a mean-field microkinetic model on optB88-vdW//rev-vdW-DF2 (worse than guessing on published processes) predicts that thermally activated ALD of Ru on ruthenium (0001) with a Ru(CH₂CHCH₂)₂(η⁴-1,5-cod) half-cycle followed by the H₂O half-cycle (doses: 10 Pa for 2 s then 100 Pa for 10 s, with 5 s purges, cod: 1,5-cyclooctadiene) (remark: this model missed its lab check; the model has no sink for the precursor's carbon, so any that stays limits growth; self-limited growth) has a net Ru GPC at 400 °C of 1.4 atoms/nm². a mean-field microkinetic model on r2SCAN+rVV10//rev-vdW-DF2 (worse than guessing on published processes) predicts that thermal ALD of RuSi on Ru/Si-terminated CsCl-type RuSi(110) from [RuCl2(CO)3]2, then SiH3Cl (doses: 10 Pa for 2 s then 100 Pa for 10 s, with 5 s purges) (remark: this model missed its lab check; growth from the precursor alone may be false; the model has no sink for the precursor's carbon, so any that stays limits growth; some by-products' volatility is assumed; no growth of RuSi, with solid SiC favoured; that may be false, as this functional puts deposition too far uphill) has a net Ru GPC at 100 °C of 0.14 atoms/nm² and a net Si GPC at 100 °C of 0.21 atoms/nm².